DFT results

formula	case	functional	remark	result
amorphous InGaZnO$_{4}$	Zn atom (bonded to 4 O; 2.91 Å from the defect) at interstitial H (charge +1; as a hydroxyl; nearest metals Zn at 2.5 Å, Ga at 2.5 Å, In at 2.6 Å, Zn at 2.6 Å and In at 2.9 Å)	DFT-r2SCAN	such values missed their lab check; a learned potential made the glass; includes a lasting rearrangement of the glass	⁶⁷Zn quadrupolar coupling constant C_Q 21.3 MHz; EFG asymmetry parameter η 0.31
amorphous In-Ga-Zn oxide (In:Ga:Zn = 2:1:2)	Zn atom (bonded to 4 O; 3.49 Å from the defect) at an O vacancy holding one H (charge +1; as H on metal; the missing O was bonded to 2 In and 2 Zn; nearest metals Zn at 1.8 Å, Zn at 1.9 Å, In at 2.2 Å, In at 2.6 Å and Ga at 3.4 Å)	LAK on r2SCAN geometries	such values missed their lab check; a learned potential made the glass; the sign means little, as η is near 1	⁶⁷Zn quadrupolar coupling constant C_Q -9.2 MHz
non-crystalline In–Ga–Zn oxide with [In]:[Ga]:[Zn] = 1:1:2	Zn atom (bonded to 4 O; 3.74 Å from the defect) at interstitial H (charge -1; as H on metal; nearest metals Zn at 1.7 Å, Ga at 1.7 Å, Zn at 2.9 Å, Zn at 3.0 Å and In at 3.3 Å)	DFT-r2SCAN	such values missed their lab check; a learned potential made the glass; usually not the lowest form at this charge; includes a lasting rearrangement of the glass	⁶⁷Zn quadrupolar coupling constant C_Q -15.4 MHz; EFG asymmetry parameter η 0.81
non-crystalline In–Ga–Zn oxide with [In]:[Ga]:[Zn] = 5:1:3	Zn atom (bonded to 4 O; 2.74 Å from the defect) at an O vacancy (charge 0; the missing O was bonded to 2 In and 2 Zn; nearest metals Zn at 1.7 Å, Zn at 1.8 Å, In at 2.4 Å, In at 2.7 Å and Zn at 2.7 Å)	HSE06 on r2SCAN geometries	such values missed their lab check; a learned potential made the glass	⁶⁷Zn quadrupolar coupling constant C_Q 24.8 MHz
indium zinc oxide (amorphous, 1 In per 3 Zn)	Zn atom (bonded to 5 O; 3.84 Å from the defect) at interstitial H (charge -1; as H on metal; nearest metals Zn at 1.7 Å, Zn at 1.7 Å, Zn at 2.5 Å, Zn at 2.7 Å and Zn at 2.8 Å)	HSE06 on r2SCAN geometries	such values missed their lab check; a learned potential made the glass; usually not the lowest form at this charge	⁶⁷Zn quadrupolar coupling constant C_Q 18.4 MHz
non-crystalline In–Ga–Zn oxide with [In]:[Ga]:[Zn] = 1:3:6	Zn atom (bonded to 4 O; to 5 O without the defect; 2.53 Å from the defect) at an O vacancy (charge 0; the missing O was bonded to 2 Ga and 2 Zn; nearest metals Ga at 1.4 Å, Ga at 1.6 Å, Zn at 2.1 Å, Zn at 2.5 Å and Zn at 3.3 Å)	DFT-r2SCAN	such values missed their lab check; a learned potential made the glass	⁶⁷Zn quadrupolar coupling constant C_Q 38.9 MHz; EFG asymmetry parameter η 0.68
non-crystalline In–Ga–Zn oxide with [In]:[Ga]:[Zn] = 1:1:4	Zn atom (bonded to 5 O at 1.94 to 2.21 Å), defect-free, quenched sample 3	LAK on r2SCAN geometries	such values missed their lab check; a learned potential made the glass	⁶⁷Zn quadrupolar coupling constant C_Q 18.6 MHz